- Mg₂SrF₆ in P-31m, copper substitutional on magnesium, 1/6 substitution: PBEsol+U+D3 total spin moment m_s of the cell 1 Bohr magnetons, maximum local spin moment 0.799 Bohr magnetons
- lutetium pyrosilicate (Lu₂Si₂O₇) in P2₁/m, phosphorus substitutional on oxygen (site 5 of 5), 1/28 substitution: mBJ total spin moment m_s of the cell 1 Bohr magnetons, maximum local spin moment 0.390 Bohr magnetons
- Li₂BF₅ in Fddd, germanium substitutional on boron, 1/4 substitution: WC total spin moment m_s of the cell 1 Bohr magnetons, maximum local spin moment 0.518 Bohr magnetons
- LaMgNO in Pca2₁, neutral magnesium on the lanthanum site, simulation box of 32 atoms: r2SCAN (remark: doubtful: the moment doesn't fit the electron count, so bands are partly filled on this k-mesh) total spin moment m_s of the cell 0.775 Bohr magnetons, maximum local spin moment 0.193 Bohr magnetons
- AlMn₃Te₆ in P1, antimony substitutional on tellurium (next to 5 Mn), 1/18 substitution: HSE06 total spin moment m_s of the cell 35.16 Bohr magnetons, maximum local spin moment 4.257 Bohr magnetons
- zinc hexafluorotitanate (ZnTiF₆) in Fm-3m, neutral zinc on the titanium site, simulation box of 32 atoms: PBEsol (remark: doubtful: two programs disagree under PBEsol) total spin moment m_s of the cell 2 Bohr magnetons, maximum local spin moment 0.255 Bohr magnetons
- AlGa₇As₈ in Cm, neutral arsenic monovacancy (site 8 of 8), simulation box of 48 atoms: PBEsol (remark: doubtful) total spin moment m_s of the cell 0.374 Bohr magnetons, maximum local spin moment 0.044 Bohr magnetons
- thoreaulite (SnTa₂O₆), iron substitutional on tantalum, 1/8 substitution: optB88-vdW+U total spin moment m_s of the cell 3 Bohr magnetons, maximum local spin moment 2.695 Bohr magnetons
- Al3B2N5 in R3m, neutral Al vacancy (site 2 of 3), 40-atom cell: PBEsol+SOC total spin moment m_s of the cell 0.992 Bohr magnetons, maximum local spin moment 0.227 Bohr magnetons, largest single-atom μ_orb (magnitude) 0.001 Bohr magnetons
- Zn₃HgCd₂Se₆ in P3m1, antimony substitutional on cadmium (site 2 of 2), 12.5% Sb doping: mBEEF (remark: doubtful: the moment doesn't fit the electron count, so bands are partly filled on this k-mesh) total spin moment m_s of the cell 0.778 Bohr magnetons, maximum local spin moment 0.190 Bohr magnetons
- AlNaCs₂F₆ in Fm-3m, sulfur substitutional on fluorine, 1/24 substitution: rMGGAC total spin moment m_s of the cell 0.997 Bohr magnetons, maximum local spin moment 0.536 Bohr magnetons
- BiSb2GaSe6, neutral Sb vacancy (5-fold site) in a sheet, 20-atom cell: LDA total spin moment m_s of the cell 1 Bohr magnetons, maximum local spin moment 0.237 Bohr magnetons
- Mg14MnBi in P-6m2, neutral Mn-on-Mg antisite (next to 10 Mg and 2 Mn), 32-atom cell: PBEsol (remark: doubtful) total spin moment m_s of the cell 10.16 Bohr magnetons
- Sn₃TiS₈ in R-3m, neutral tin self-interstitial, simulation box of 24 atoms: LDA (remark: doubtful) total spin moment m_s of the cell 0.000 Bohr magnetons, maximum local spin moment 0.000 Bohr magnetons
- RuCa₃O₆ in R-3, neutral oxygen monovacancy (site 1 of 2), simulation box of 40 atoms: TM total spin moment m_s of the cell 10 Bohr magnetons, maximum local spin moment 1.784 Bohr magnetons
- tetragonal silver indium diselenide, molybdenum substitutional on indium, 1/8 substitution: TASK total spin moment m_s of the cell 1 Bohr magnetons, maximum local spin moment 0.955 Bohr magnetons
- ferroelectric LiTaO3 in R3c, Fe substituting for Li, 1 in 8: PBEsol total spin moment m_s of the cell 3 Bohr magnetons, maximum local spin moment 3.053 Bohr magnetons
- titanite-type CaGe₂O₅ in C2/c, gold substitutional on germanium (4-fold site), 1/8 substitution: r2SCAN total spin moment m_s of the cell 1 Bohr magnetons, maximum local spin moment 0.241 Bohr magnetons
- V₂CaO₅ in Pmmn, iron substitutional on calcium, 1/4 substitution: PBEsol+SOC (remark: not the ground state; doubtful: the moment doesn't fit the electron count, so bands are partly filled on this k-mesh) total spin moment m_s of the cell 11.42 Bohr magnetons, maximum local spin moment 3.391 Bohr magnetons, largest single-atom μ_orb (magnitude) 0.136 Bohr magnetons
- PbSrSe₂ in P4/mmm, indium substitutional on lead, 1/8 substitution: TASK (remark: doubtful) total spin moment m_s of the cell 0.500 Bohr magnetons, maximum local spin moment 0.189 Bohr magnetons
- HgPbK₂Cl₆ in R3, strontium substitutional on potassium (site 2 of 2), 1/6 substitution: TASK total spin moment m_s of the cell 1 Bohr magnetons, maximum local spin moment 0.477 Bohr magnetons
- manganese tetrachloride (MnCl₄) in P2/c, neutral chlorine self-interstitial, simulation box of 30 atoms: mBEEF total spin moment m_s of the cell 19 Bohr magnetons, maximum local spin moment 3.761 Bohr magnetons
- VPt2Se6 in P-31m, In substituting for Pt, 25% In: HSE06+D3(BJ) total spin moment m_s of the cell 1.777 Bohr magnetons, maximum local spin moment 1.280 Bohr magnetons
- AlGa₄In₂Sb₇ in Imm2, neutral indium on the antimony site (next to 1 Al and 3 Ga), simulation box of 28 atoms: PBEsol (remark: doubtful) total spin moment m_s of the cell 0.221 Bohr magnetons, maximum local spin moment 0.029 Bohr magnetons